Computed values

La2NiTiO6 (P21/c, No. 14)
functional: Boltzmann equation in r²SCAN+U
remark: without scattering by spins
κL,max/κL,min at 300 K from the r²SCAN+U phonon BTE: 1.20
r2SCAN+U BTE phonon thermal conductivity κph in the direction of poorest heat conduction at 300 K: 3.75 W/mK
average lattice thermal conductivity at 300 K (r2SCAN+U): 4.21 W/mK

K2NiO2 (I4/mmm, No. 139)
functional: Boltzmann equation in r²SCAN+U
remark: without scattering by spins
κL,max/κL,min at 300 K from the r²SCAN+U phonon BTE: 1.46
r2SCAN+U BTE phonon thermal conductivity κph in the direction of poorest heat conduction at 300 K: 3.27 W/mK
directionally averaged κL at 300 K (BTE, r2SCAN+U): 3.77 W/mK
average lattice thermal conductivity at 300 K for a grain size of 50 nm (r2SCAN+U): 2.7 W/mK